Q: What does DFT-r2SCAN give for the (01-12) face of ZnPdF6 (R-3, no. 148) (F-terminated, with 2 F beneath)?
A: The height of occupied surface states above the valence-band maximum (VBM) is 0.18 eV, the unoccupied surface-state depth (Ec − Ess) is 0.19 eV and the scalar surface stress ½ Tr f (positive if tensile) is 0.6 N/m.

Q: What does DFT-r2SCAN give for the (110) face of K2Sn2O3 (I2_13, no. 199) (terminated by half a layer of O, with O and K2Sn2 beneath, from the bulk band edges)?
A: The E_vac − E_CBM is 2.23 eV.

Q: What does r²SCAN+rVV10 give for the (10-14) surface of MgSe (R3m) (ending in Mg over Se, from the bulk band edges)?
A: The E_vac − E_CBM is 3.47 eV.

Q: What does DFT-r2SCAN give for the (10-10) face of SmAgSi (P-62m, no. 189) (terminated by half a layer of Ag, with Si beneath)?
A: The work function φ is 3.90 eV.